Zr adatom on single-layer 1T-SnS2; transition-state theory on rev-vdW-DF2 (remark: the same calculation in r2SCAN+rVV10 missed its lab check on barriers; the prefactor is assumed, and may be tenfold off); single-path hopping rate in the most favorable direction at 25 °C 0.0029 s⁻¹; single-path hopping rate in the most favorable direction at 100 °C 4.4 s⁻¹; single-path hopping rate in the most favorable direction at 250 °C 20000 s⁻¹; single-path hopping rate in the most favorable direction at 400 °C 2.3e+06 s⁻¹